Mn5Fe2S8 (space group Pm) by r2SCAN+rVV10 (remark: the magnetic order is undecided) → net magnetic moment μ 1.00 μB per atom
titanite-type MnSi$_2$O$_5$ by hybrid DFT (HSE06) → net magnetic moment μ 0.00 μB per atom
Cs₂NaTeBr₆ (space group I4/mmm, No. 139) by r2SCAN+rVV10 → net magnetic moment μ 0.00 μB per atom
Hf$_3$Ni$_4$Sb$_4$ (space group I$\bar{4}$2m) by DFT (r2SCAN) → net magnetic moment μ 0.00 μB per atom